Relaxed structures from a DFT study of an α-In2Se3-type monolayer of Ga2Se3; at +1% biaxial strain

They can include metastable forms, forms that only their symmetry keeps from distorting, and reference structures, such as a clean host or a free molecule. Many lattices were held, and may come from another functional.

A free-standing sheet (2 Ga and 3 Se atoms), relaxed in r2SCAN+rVV10:
5
Lattice="3.3029 -1.9069 0 3.3029 1.9069 0 0 0 21" pbc="T T F"
Se 2.614 -1.201 7.293
Ga 1.475 0.719 8.425
Se 2.477 0.35 10.5
Ga 4.959 -0.874 12.575
Se 3.889 1.007 13.707

A free-standing sheet (2 Ga and 3 Se atoms), relaxed in r2SCAN:
5
Lattice="3.3178 -1.9155 0 3.3178 1.9155 0 0 0 21" pbc="T T F"
Se 2.644 -1.185 7.287
Ga 1.5 0.745 8.412
Se 2.471 0.361 10.5
Ga 4.971 -0.905 12.588
Se 3.897 0.985 13.713

A free-standing sheet (2 Ga and 3 Se atoms), relaxed in PBEsol:
5
Lattice="3.2984 -1.9043 0 3.2984 1.9043 0 0 0 21" pbc="T T F"
Se 2.581 -1.228 7.307
Ga 1.441 0.69 8.452
Se 2.516 0.325 10.5
Ga 4.961 -0.832 12.548
Se 3.893 1.045 13.693

A free-standing sheet (2 Ga and 3 Se atoms), relaxed in PBEsol while held at one point of the path of reversal:
5
Lattice="3.2984 -1.9043 0 3.2984 1.9043 0 0 0 21" pbc="T T F"
Se 2.58 -1.247 7.312
Ga 1.439 0.661 8.459
Se 2.552 0.389 10.506
Ga 4.941 -0.842 12.553
Se 3.88 1.039 13.696

A free-standing sheet (2 Ga and 3 Se atoms), relaxed in LDA:
5
Lattice="3.2675 -1.8865 0 3.2675 1.8865 0 0 0 21" pbc="T T F"
Se 2.542 -1.233 7.337
Ga 1.415 0.665 8.473
Se 2.503 0.316 10.5
Ga 4.924 -0.803 12.527
Se 3.864 1.056 13.663

A free-standing sheet (2 Ga and 3 Se atoms), relaxed in LDA while held at one point of the path of reversal:
5
Lattice="3.2675 -1.8865 0 3.2675 1.8865 0 0 0 21" pbc="T T F"
Se 2.539 -1.256 7.343
Ga 1.411 0.632 8.481
Se 2.538 0.377 10.505
Ga 4.908 -0.809 12.531
Se 3.853 1.055 13.665
